rhombohedral Ga6Ge5 (R-3c, No. 167)
functional: r²SCAN
reflectance (450 nm): 66 %
reflectance (550 nm): 64 %
reflectance (633 nm): 65 %
reflectance (650 nm): 65 %

RbSn3As3 (Pnma)
functional: HSE
theoretical least direct gap: 1.18 eV
theoretical band gap with spin-orbit coupling: 0.98 eV
theoretical least direct gap with spin-orbit coupling: 1.17 eV

orthorhombic Mg2Rh3Sb (Cmmm, No. 65)
functional: r²SCAN
electrons per atom (filled shells, Rh 4d): 8.7
band centre from the Fermi level (filled shells, Rh 4d): -2.74 eV
electrons per atom (filled shells, Sb 5s): 1.5
band centre from the Fermi level (filled shells, Sb 5s): -11.23 eV
electrons per atom (filled shells, Sb 5p): 3.4
band centre from the Fermi level (filled shells, Sb 5p): -5.27 eV

triclinic SrAgF6 (P-1, No. 2)
functional: r²SCAN
nearest neighbours (Ag–F): 1.92 Å
nearest neighbours (Sr–F): 2.59 Å

orthorhombic Y3BS2 (Fddd, No. 70)
functional: HSE
theoretical band gap: 0.0 eV

orthorhombic AgBiZnO4 (Imma, No. 74)
functional: r²SCAN
density: 7.69 g/cm³

trigonal RbIrSbO6 (P312, No. 149)
functional: r²SCAN
energy above hull: 59 meV/atom
cohesive energy: 4.30 eV/atom
density: 5.42 g/cm³
formation energy with spin-orbit coupling: -1.249 eV/atom

monoclinic Bi2AsSe (P2/c, No. 13)
functional: r²SCAN+rVV10
field gradient Vzz (As): 2.36 ×10²¹ V/m²
field gradient's asymmetry (As): 1
quadrupole coupling size (As): 17.7 MHz
highest NQR line (As): 10.2 MHz
field gradient Vzz (Se): -4.71 ×10²¹ V/m²
field gradient's asymmetry (Se): 0.67

Ca2Ga3Al5 (P-4m2)
functional: r²SCAN
reflectance (450 nm): 64 %
reflectance (550 nm): 60 %
reflectance (633 nm): 60 %
reflectance (650 nm): 59 %

trigonal Pd7Cu2 (P-31m, No. 162)
functional: r²SCAN
field gradient Vzz (Cu): -0.39 ×10²¹ V/m²
field gradient's asymmetry (Cu): 0.00
quadrupole coupling size (Cu): 2.06 MHz
highest NQR line (Cu): 1.03 MHz

tetragonal LaNi2GeP (I4mm, No. 107)
functional: r²SCAN
bulk modulus: 118 GPa

NiVO4 (Cmcm)
functional: r²SCAN+U
formation energy: -1.7 eV/atom